First-principles data

La5CoSn (P4/mmm) was studied in BEEF-vdW, where its density of states within about 0.4 eV of the Fermi energy equals 1.292 states/eV per atom.

Within hybrid DFT (HSE06), KHg2AlS4 (I222) is found to have an average electron effective mass of 0.30 m_0.